Task: estimate the the study of a defect (r2SCAN, against HSE06's band edges) result for interstitial O in Mg2GeSiN4 in Pmn21.
Answer: defect formation energy at mid-gap under the most favorable growth conditions 4.90 eV and ΔEf of the interstitial (EF at mid-gap, μ of the pure element) -0.17 eV

Q: What does the study of a defect (r2SCAN, against HSE06's band edges, with one trapped carrier's self-interaction removed) give for N at an interstitial site (N_i) in IrO6Y3 in R-3?
A: The defect formation energy at mid-gap under the most favorable growth conditions is 2.97 eV and the ΔEf of the interstitial (EF at mid-gap, μ of the pure element) is 1.94 eV.

Task: estimate the the study of a defect (r2SCAN, against HSE06's band edges, with one trapped carrier's self-interaction removed) result for Y on the Zr site (Y_Zr) in ferroelectric orthorhombic O2Zr.
Answer: defect formation energy at mid-gap under the most favorable growth conditions -0.02 eV

Task: estimate the the study of a defect (r2SCAN, against HSE06's band edges) result for Cl at an interstitial site (Cl_i) in antiferroelectric O3PbZr.
Answer: defect formation energy at mid-gap under the most favorable growth conditions 3.37 eV and ΔEf of the interstitial (EF at mid-gap, μ of the pure element) 1.71 eV

Task: estimate the the study of a defect (r2SCAN, against HSE06's band edges) result for As on the S site (As_S) in InS in Pnnm.
Answer: defect formation energy at mid-gap under the most favorable growth conditions 1.08 eV

Task: estimate the the study of a defect (r2SCAN, against HSE06's band edges) result for interstitial H in OsS2 in Pnnm.
Answer: defect formation energy at mid-gap under the most favorable growth conditions 1.48 eV

Q: What does the study of a defect (r2SCAN, against HSE06's band edges) give for Cu on the Mg site (Cu_Mg) in orthopyroxene GeMgO3?
A: The defect formation energy at mid-gap under the most favorable growth conditions is 0.44 eV.

Q: What does the study of a defect (r2SCAN+rVV10, against HSE06's band edges, with one trapped carrier's self-interaction removed) give for Sb on the Se site (Sb_Se) in CdSe3Zn2 in Cc?
A: The defect formation energy at mid-gap under the most favorable growth conditions is 1.26 eV and the ΔHf of the defect at EF = E_VBM + Eg/2 on its energetically preferred site, in its most favorable growth limit is 1.26 eV.

Task: estimate the the study of a defect (r2SCAN+rVV10, against HSE06's band edges) result for H at an interstitial site (H_i) in Ag2CdSSnTe3 in Cm.
Answer: defect formation energy at mid-gap under the most favorable growth conditions 1.30 eV

Task: estimate the the study of a defect (r2SCAN+rVV10, against HSE06's band edges) result for Mn on the B site (Mn_B) in h-BN in P63/mmc.
Answer: defect formation energy at mid-gap under the most favorable growth conditions 3.88 eV

Q: What does the study of a defect (r2SCAN, against HSE06's band edges) give for interstitial F in FeSi-type RuSi in P213?
A: The defect formation energy at mid-gap under the most favorable growth conditions is 5.50 eV and the ΔEf of the interstitial (EF at mid-gap, μ of the pure element) is 1.61 eV.

Q: What does the study of a defect (r2SCAN, against HSE06's band edges) give for Sb on the Sn site (Sb_Sn) in Cd2P4SiSn in I-4?
A: The defect formation energy at mid-gap under the most favorable growth conditions is 1.01 eV and the ΔHf of the defect at EF = E_VBM + Eg/2 on its energetically preferred site, in its most favorable growth limit is 1.01 eV.